Simulation summary

Task: estimate the LAK on r2SCAN geometries result for a Zn atom (bonded to 5 O at 1.97 to 2.26 Å) in a-InGaZnO<sub>4</sub> (cooling rate 270 K/ps) (defect-free, quenched sample 8) (remark: such values missed their lab check; a learned potential made the glass).
Answer: C_Q (e²qQ/h) of ⁶⁷Zn 20.3 MHz

Task: estimate the GGA-PBEsol result for the band of the antisymmetric C-H stretch of CH3 bonded to C (the higher in wavenumber of 2 such; 2 modes per cell) at the reacting site after the step O-H* + Hf(MeCp)2Me(OMe) → O-Hf(MeCp)2(OMe)* + CH4 on hydroxylated α-cristobalite SiO<sub>2</sub>(101) (single silanols, 4.9 OH/nm²) (1.6 nm² cell) (remark: not checked against measurements; the product may have lower forms; rough, from few k-points).
Answer: in-plane IR intensity per cell (x + y) 7.8 km/mol